Q: What does DFT (PBEsol) give for calcium diffusion along the Σ5 (310)[001] symmetric tilt grain boundary in fcc rhodium (remark: the same calculation in r2SCAN missed its lab check)?
A: The relative energy of substitutional Ca, referenced to the most stable Ca state there is 0.00 eV, the energy of the Ca–vacancy complex on Rh sites above the most stable Ca configuration there is 0.68 eV and the ΔE of the Ca interstitial or interstitialcy vs. the most stable Ca configuration there is 0.94 eV.